DFT results

r2SCAN+rVV10 run on potassium strontium ruthenium oxide KSrRuO₄ (P4/nmm) finished: cell volume per atom = 13.9 Å^3/atom
DFT-PBE run on Y-Rh compound YRh₃ (R3̄m) finished: cell volume per atom = 17.5 Å^3/atom
r2SCAN+rVV10 run on cesium niobium technetium telluride Cs₂Nb₃Tc₃Te₆ (P6̄) finished: cell volume per atom = 29.5 Å^3/atom
r2SCAN+rVV10 run on lithium palladium platinum sulfide Li₂Pd₂PtS₄ (C2/m) finished: cell volume per atom = 16.8 Å^3/atom